DFT results

cubic GaN(100)/NbRuSb(100) heterojunction, coincidence cell 2
functional: r2SCAN+rVV10 with HSE06 band edges
valence-band offset (film minus the substrate): -1.78 eV
conduction-band offset (film minus the substrate): 0.233 eV

GdScO3(100)/PbSe(110) heterojunction
functional: r2SCAN+rVV10 with HSE06 band edges
remark: 4f levels left out
valence-band offset (film minus the substrate): -2.71 eV
conduction-band offset (film minus the substrate): 3.26 eV

ZrSe3(001)/tetragonal BaTiO3(100) heterojunction
functional: r2SCAN+rVV10 with HSE06 band edges
valence-band offset (film minus the substrate): 1.24 eV
conduction-band offset (film minus the substrate): -1.09 eV

RbLaO2(10-14)/cubic ZrO2(110) heterojunction, coincidence cell 2
functional: r2SCAN+rVV10 with HSE06 band edges
valence-band offset (film minus the substrate): -0.427 eV
conduction-band offset (film minus the substrate): -0.677 eV

Na2PtO2(010)/RuTe2(110) heterojunction, coincidence cell 2
functional: r2SCAN+rVV10 with HSE06 band edges
valence-band offset (film minus the substrate): -0.112 eV
conduction-band offset (film minus the substrate): 2.38 eV

Li2O(111)/Si(100) heterojunction
functional: r2SCAN+rVV10 with HSE06 band edges
valence-band offset (film minus the substrate): -3.71 eV
conduction-band offset (film minus the substrate): 1.84 eV

CaMg2Bi2(0001)/Ca3WO6(001) heterojunction
functional: r2SCAN+rVV10 with HSE06 band edges
valence-band offset (film minus the substrate): 4.73 eV
conduction-band offset (film minus the substrate): 0.684 eV

MgTe(10-10)/CaPdF6(12-32) heterojunction
functional: r2SCAN+rVV10 with HSE06 band edges
valence-band offset (film minus the substrate): 2.50 eV
conduction-band offset (film minus the substrate): 1.17 eV

CaMnO3(010)/Ba4As2O(001) heterojunction
functional: r2SCAN+rVV10 with HSE06 band edges
valence-band offset (film minus the substrate): -2.35 eV
conduction-band offset (film minus the substrate): -1.58 eV

SrO2(001)/TiPtGe(110) heterojunction
functional: r2SCAN+rVV10 with HSE06 band edges
valence-band offset (film minus the substrate): -2.78 eV
conduction-band offset (film minus the substrate): 0.416 eV

P63mc AlN(11-20) on R-3c Al2O3(01-12), fit 2
functional: r2SCAN+rVV10 with HSE06 band edges
valence-band offset (film minus the substrate): 1.49 eV
conduction-band offset (film minus the substrate): -1.06 eV

R-3m RbSmS2(10-11) on R-3m Sb2Te3(0001), fit 2
functional: r2SCAN+rVV10 with HSE06 band edges
remark: 4f levels left out
valence-band offset (film minus the substrate): -0.834 eV
conduction-band offset (film minus the substrate): 2.04 eV

CuGaO2(11-20)/SiS2(110) heterojunction
functional: r2SCAN+rVV10 with HSE06 band edges
valence-band offset (film minus the substrate): 2.04 eV
conduction-band offset (film minus the substrate): 0.602 eV

cubic ZnS(110)/FeSi(110) heterojunction
functional: r2SCAN+rVV10 with HSE06 band edges
valence-band offset (film minus the substrate): -1.22 eV
conduction-band offset (film minus the substrate): 0.729 eV

hexagonal GaN(11-20)/SnO(001) heterojunction
functional: r2SCAN+rVV10 with HSE06 band edges
valence-band offset (film minus the substrate): -1.08 eV
conduction-band offset (film minus the substrate): 1.88 eV

Fm-3m Xe(100) on F-43m GaAs(110)
functional: r2SCAN+rVV10 with HSE06 band edges
valence-band offset (film minus the substrate): -2.92 eV
conduction-band offset (film minus the substrate): 2.74 eV